Computed values

When BiTiS2 (P2/c) is calculated with r²SCAN, the absorptive part of the interband relative permittivity at 0.5 eV is 28, the absorptive part of the interband relative permittivity at 0.75 eV is 38, the absorptive part of the interband relative permittivity at 1 eV is 20, the absorptive part of the interband relative permittivity at 1.25 eV is 10, the absorptive part of the interband relative permittivity at 1.5 eV is 9.4 and the absorptive part of the interband relative permittivity at 2 eV is 9.4.

When Ba3SrCa2W2O12 (P1) is calculated with r²SCAN, the principal component of the electric field gradient at the strontium site is -2.90 ×10²¹ V/m², the EFG asymmetry parameter η at the Sr site is 0.69, the absolute value of the nuclear quadrupole coupling constant of strontium is 21.4 MHz and the highest NQR transition frequency for Sr is 3.42 MHz.

When Zr5P2Te4 (R-3m) is calculated with r2SCAN+rVV10, the E_form is -1.28 eV per atom.

We ran r2SCAN+U on Ra2ScPuO6 (Fm-3m) and found that its Pu spin moment magnitude (with SOC) is 2.58 μB.

When Ca2Rh5GaSi2 (P4/mbm) is calculated with r²SCAN, the E_form is -0.84 eV per atom.

When Sr2PtZn3Sn4 (P-4m2) is calculated with r²SCAN, the average Sr Bader charge is 1.41 e, the average Pt Bader charge is -1.24 e, the average Zn Bader charge is -0.15 e and the average Sn Bader charge is -0.28 e.

We ran r²SCAN on Mo3Zn2N (P4132) and found that its mean Bader basin volume V_Bader of Mo is 14.5 Å^3, its mean Bader basin volume V_Bader of Zn is 12.8 Å^3 and its mean Bader basin volume V_Bader of N is 8.7 Å^3.

When CsRbSr2Bi2 (P4mm) is calculated with HSE06, the calculated smallest direct gap is 1.34 eV, the calculated SOC-corrected band gap is 0.90 eV and the calculated SOC-corrected minimum direct gap is 0.90 eV.

When PbYb2Se4 (Pnma) is calculated with r2SCAN+rVV10, the DOS(E_F) is 0.70 per eV per atom.

When Mg5Ga2Bi (I4/mcm) is calculated with r²SCAN, the DOS(E_F) is 0.41 per eV per atom.

When Y5PuS6 (C2/m) is calculated with r²SCAN, the Pu spin moment magnitude (with SOC) is 4.82 μB.

We ran r²SCAN on BaAl2As2O7 (R32) and found that its elastic stiffness C11 is 141 GPa, its elastic stiffness C12 is 61.1 GPa, its elastic stiffness C13 is 38.9 GPa, its elastic stiffness C33 is 88.7 GPa, its elastic stiffness C44 is 14.0 GPa and its elastic stiffness C14 is 3.3 GPa.